harmonic phonons (r²SCAN, with PBEsol+U's Born charges) run on H3KNi [P63/mmc] finished: min. optical phonon freq. at Γ (DFT-r2SCAN, neg. if imag.) = 74 1/cm, highest zone-centre mode frequency from r²SCAN, neglecting LO–TO splitting = 1348 1/cm, ω_min at cell-doubling q-points (r2SCAN, negative if imaginary) = 44 1/cm, r2SCAN imaginary soft-mode frequency (most negative value, 0 if none) = 0 1/cm, upper limit of the r2SCAN phonon spectrum = 1348 1/cm, phonon DOS centroid (r2SCAN) = 670 1/cm
r2SCAN meta-GGA run on AgCr2S4 [Fd-3m] finished: bulk elastic modulus = 87 GPa
r2SCAN meta-GGA run on orthorhombic lanthanum indium oxide (100) surface finished: surface energy γ = 1.16 J/m2
r2SCAN meta-GGA run on HP-AgErSn finished: bulk elastic modulus = 82 GPa
r2SCAN meta-GGA run on Ba2I5Rb [P21/c] finished: shear modulus G = 8 GPa, elastic modulus = 19 GPa
r²SCAN0 run on Na2O7Te2 [Imma] finished: calculated E_g (direct) = 4.14 eV, theoretical density = 5.153 g/cm3, decomposition energy ΔE_d (compound minus competing phases) = -54 meV atom⁻¹
r2SCAN meta-GGA run on NbV2C [Cmcm], (130) surface finished: surface energy γ = 3.02 J/m2
r²SCAN+rVV10 run on Bi2F7Tl [P21/c] finished: net magnetic moment μ = 0.00 Bohr magnetons per atom
r2SCAN meta-GGA run on CuSbTe (100) surface [Pbcn] finished: ionization energy = 4.40 eV
r2SCAN meta-GGA run on defect chalcopyrite mercury selenogallate finished: calculated E_g (direct) = 1.40 eV [experiment: smallest direct gap 1.95 eV (thiogallate, 300 K, optical)]
r2SCAN meta-GGA run on trimagnesium dinitride [I4/mmm] finished: net magnetic moment μ = 0.00 Bohr magnetons per atom
r2SCAN meta-GGA run on Br8CoNa6 [Fm-3m] finished: maximum atomic magnetic moment μ_max = 2.62 μB, saturation magnetic polarisation J_s = 0.00 T, energy gain of the FM state over the most stable alternative spin configuration = -1 meV per magnetic atom
r2SCAN meta-GGA run on Al3Fe2Si [Fd-3m] finished: bulk elastic modulus = 135 GPa
r2SCAN meta-GGA run on InNi2Zr2 [P4/mbm] finished: average volume per atom = 17.1 Å³/atom
r2SCAN meta-GGA run on Cs2H6Pt [Fm-3m] finished: shear modulus G = 5 GPa, elastic modulus = 14 GPa
r2SCAN meta-GGA run on Cu2RbS3 [Cmcm] finished: first-stage gravimetric sulfur release capacity = 3.1 %
PBEsol+DMFT at 600 K run on barium manganese tetrafluoride [Cmc21] finished: share of the density of states projected onto magnetic ions at the poorer gap edge in dynamical mean-field theory (0 if there is no gap or a wide band sets it) = 0.00 %
G0W0@r²SCAN (with r²SCAN's spin-orbit coupling added) run on Cd5TeSe4 [I-4] finished: calculated minimum direct band gap (G0W0+SOC) = 1.50 eV, calculated minimum direct gap minus fundamental gap from G0W0 with spin-orbit coupling = 0.00 eV
HSE06 hybrid DFT run on ErHPb [P4/nmm] (remark: 4f levels left out) finished: calculated band gap = 0.00 eV
HSE06+D3 run on ordered CdTe0.5S0.5 [P-4m2] finished: calculated band gap = 1.44 eV
the RPA on the bulk modulus (on r²SCAN's orbitals) run on Mo3Si4 [I4/mmm] finished: B_0 (RPA) = 210 GPa
HSE06 hybrid DFT run on Na4P4SiSr2 [Cc] finished: calculated band gap = 1.64 eV
r2SCAN meta-GGA run on GeHgLi2S2Se2 [C2] finished: E_form = -0.81 eV atom⁻¹
HSE06 hybrid DFT run on Y2O2Se [P-3m1] finished: calculated band gap = 3.18 eV